Computed values

an O vacancy near the interface of SiO2 on 4H-SiC(1-100), 3.2 Å into the amorphous SiO2 from interface 2, at a site bonded to 2 Si, Fermi level at the VBM of 4H-SiC, against O2 molecules by DFT (r2SCAN) (remark: one site in one model; not checked against measurements) → formation energy (charge +1) 7.19 eV, formation energy (charge 0) 6.35 eV
neutral W atom interacting with a neutral Pb atom in vacuum, lowest electronic state found, relative to the separate atoms by scalar-relativistic CCSD(T) (remark: not checked against measurements; lacks spin-orbit coupling, which matters here; less sure, as one determinant describes the pair poorly) → interaction energy (2 Å apart) 3.306 eV
SiH4 on Si-terminated h-MoSi2(10-11) by rev-vdW-DF2 (remark: this method missed its lab check on binding energies) → harmonic free energy of adsorption at 10 Pa (200 °C) 0.68 eV, harmonic free energy of adsorption at 10 Pa (300 °C) 0.85 eV, harmonic free energy of adsorption at 10 Pa (400 °C) 1.02 eV
wurtzite ZnO doped with 16.7% Mg on the cation sites, (0001) film at +3% biaxial strain, one quasi-random Zn40Mg8O48 cell by DFT-LDA (remark: not checked against measurements) → static permittivity perpendicular to c (at fixed strain) 8.86, static permittivity along c (at fixed strain) 10.23
monovacancy on the (211) surface of bcc molybdenum, ideal cut by RPBE (remark: not checked against measurements) → formation energy (against the bulk) 0.79 eV
Zr at the Cu/β-Si3N4 coincidence phase boundary, (111) plane of Cu against (0001) plane of β-Si3N4, substituting for Cu 0.4 Å from the interface plane, one solute atom per 0.50 nm², matched at 9:1 surface cells, rotated by 0°, Si3N4 strained by -0.3% and -0.3% by DFT (r2SCAN) (remark: not checked against measurements; an idealized interface, with no sites tried inside the Si3N4) → segregation energy from a substitutional site in bulk Cu (negative if bound) -1.13 eV
dehydrated a-SiO2 (1.4 free OH nm⁻², strained and exposed Si), tricarbonyl(trimethylenemethane)ruthenium adsorbed on a full inhibitor layer of aniline (bound by aniline → C6H6N* + H*; 1.4 per nm²), 1.45 nm² cell by transition-state theory on ωB97M-V//r2SCAN+rVV10 (remark: not checked against measurements; one patch of a glass that a learned potential made; the slab has a lower form; with estimated vibrations) → Arrhenius activation energy of molecular desorption (250 °C) 0.59 eV, log10 of the rate constant of molecular desorption in s⁻¹ (150 °C) 10.5, log10 of the rate constant of molecular desorption in s⁻¹ (250 °C) 11.8, log10 of the rate constant of molecular desorption in s⁻¹ (350 °C) 12.7
β-Si3N4(0001) with 6.0 NH2 and 6.0 NH per nm², reaction N-H* + Sn(NMe2)4 → N-Sn(NMe2)3* + HNMe2 (first ligand exchange), 1.50 nm² cell by ωB97M-V//r2SCAN+rVV10 (remark: r2SCAN+rVV10 missed its lab check on barriers; a higher saddle may lie on the way) → activation barrier (from the adsorbed state) 1.19 eV, transition-state energy (relative to the separated reactants) 0.25 eV, reverse barrier (from the adsorbed products) 0.61 eV